DFT results

## PbSnTe2 [P4/mmm]
HSE06 results
calculated band gap: 0.36 eV

## (111)-oriented CHf₃Zn₃ surface [Fd3̄m]
r2SCAN results
adsorption energy of H by r2SCAN: -1.52 eV

## (101̄)-oriented AlGa₇Se₂₀ surface [Cm]
r²SCAN+rVV10 results
surface energy: 0.15 J/m2

## Al₇Mg₂ [P3̄1m]
r2SCAN results
net magnetic moment: 0.00 μB/atom

## B₂Co₅GaSc₂ [P4/mbm]
r2SCAN results
formation energy: -0.47 eV/atom

## N₇OTi₈ [Fm3̄m]
r2SCAN results
net magnetic moment: 0.00 μB/atom

## Hg₃Mg₄P₁₆Si₈Sn [I4̄]
r²SCANh results
net magnetic moment: 0.00 μB/atom

## CaZrGeO5 [P-1]
HSE06 results
calculated band gap: 5.67 eV

## CuGaHg₂Se₄ [I4̄]
r2SCAN results
net magnetic moment: 0.00 μB/atom

## As₄CdMgSn₂ [I4̄], Mn_Sn defect
r²SCAN+rVV10, against HSE06's band edges results
defect's donor level, below the conduction-band bottom: 0.79 eV
defect's deepest level, from the nearer band edge: 0.41 eV

## Cs₂F₄OTe [Cmcm]
r²SCAN+rVV10 results
net magnetic moment: 0.00 μB/atom

## Li₂O₉Si₂V₂ [Pbcn]
r²SCAN+U results
calculated band gap: 1.18 eV

## arsenopyrite-type FeSSb
HSE06 results
calculated least direct gap: 1.70 eV

## (010)-oriented Ga₄NdNi surface [Cmcm]
r2SCAN results
remark: on (010), with the saddle 0.58 eV below the gas
barrier to splitting gaseous H2S in r2SCAN: 0.00 eV

## Ge₈Ni₇Rh [P1̄]
r2SCAN results
volume: 13.6 Å³/atom

## Ag₃SbSe₄ [I4̄2m]
the study of doping limits (r²SCAN+rVV10, against HSE06's band edges) results
n-type doping limit below the conduction-band bottom: 0.09 eV

## (001)-oriented FeO₆Sr₂Ta surface [P2₁/c]
r2SCAN results
adsorption energy of NH3 on a metal or metalloid ion: -1.29 eV

## hexagonal close-packed Zn
r2SCAN results
net magnetic moment: 0.00 μB/atom

## Al₂GeSe [I4̄2d]
r²SCAN, without spin-orbit coupling, over all directions results
mean electron effective mass: 0.41 m_e

## (210)-oriented GeHfPt surface [Pnma]
r2SCAN results
work function: 4.42 eV

## O₃₂PdSc₁₅Zn₈ [C2/m]
HSE06 results
remark: the magnetic order is undecided
largest atomic moment: 0.55 μB
magnetisation: 0.02 T

## (010)-oriented AuNSr₂ surface [Cmcm]
r2SCAN results
work function: 3.74 eV

## BiSbO4 [Pnna]
r²SCAN+rVV10 results
calculated band gap: 3.32 eV

## (111)-oriented L12 Fe₃Ga surface [Pm3̄m]
r2SCAN results
surface energy: 1.99 J/m2